{"compound": "fourfold-coordinated vacancy adjacent to one La dopant in polar HfO₂ at Δμ(O) = −2 eV", "method": "r2SCAN (Freysoldt)", "E_relax for the first trapped electron [eV]": 1.09, "first-electron optical trap depth [eV]": 2.97, "correlation energy (U) [eV]": 0.472, "BE [eV]": 1.36}